Within HSE, ScHfAl intermetallic (space group No. 129) (lattice parameters set to ScHfSn values) is found to have a computed band gap Eg of 0.00 eV.
Within r²SCAN, KErPo₂ (space group No. 194) (remark: doubtful) is found to have a density of states N(E) averaged over approximately EF ± 0.2 eV of 1.310 states/eV per atom.
BaSnF₆ (barium tin fluoride) (space group No. 225) (+1.6% biaxial (001) strain at constant perpendicular cell length) was studied in PET-MAD-S 1.6 (machine-learned potential) (remark: without LO-TO splitting), where its highest phonon wavenumber at q = 0 (without LO–TO splitting) equals 584 cm^-1.
MnCo intermetallic (space group No. 51) was studied in SOGGA, where its volume per atom equals 9.9 Å3/atom.